Computed values

α-cristobalite SiO2(101) with 4.9 single silanols per nm², band of the Si-O stretch of O bonded to Ga and Si (one mode per cell) at the reacting site after the step O-SiMe3* + GaMe3 → O-GaMe2* + SiMe4 (earlier: SiMe3(NMe2) binds at O-H and loses NMe2 as HNMe2), 1.6 nm² cell by rev-vdW-DF2 (remark: such values missed their lab check in r2SCAN+rVV10; the product may have lower forms) -> harmonic wavenumber 979 cm-1